With r²SCAN, we obtain for La3Ag2Zn2 [Immm] an absorption of a small sphere in water (400 to 700 nm) of 28 μm²/μm³ and an absorption of a small sphere in water (700 to 1350 nm) of 4.1 μm²/μm³.
With r²SCAN, we obtain for Rb2K2RuO4 [C2/m] an elastic constant (C44) of 15.2 GPa, an elastic constant (C55) of 19.3 GPa, an elastic constant (C66) of 2.0 GPa, an elastic constant (C15) of 11.5 GPa, an elastic constant (C25) of 4.6 GPa and an elastic constant (C35) of 12.8 GPa.
Calculations on LaCu2Ga [P63/mmc] with r²SCAN yield an absorption of a small sphere in water (400 to 700 nm) of 24 μm²/μm³ and an absorption of a small sphere in water (700 to 1350 nm) of 5.4 μm²/μm³.
With r²SCAN, we obtain for Sr2CuAu2 [Immm] an interband ε2 (3 eV) of 5.2 and an interband ε2 (5 eV) of 3.3.